{"formula": "amorphous Al95Hf5 oxide", "xc": "r2SCAN+rVV10", "remark": "a learned potential made the glass", "glass-limit thermal conductivity at 300 K from Cahill's formula [W/(m·K)]": 1.4, "glass-limit thermal conductivity from Cahill's formula for T ≫ ΘD [W/(m·K)]": 1.9, "longitudinal sound speed cL [km/s]": 7.80, "S-wave velocity [km/s]": 4.28}
{"formula": "amorphous Si28Ge10Te62", "xc": "r2SCAN with HSE06's shift", "remark": "a learned potential made the glass; this method failed a lab check: Tauc gap, between like materials", "computed optical gap E_opt from Tauc extrapolation [eV]": 0.935}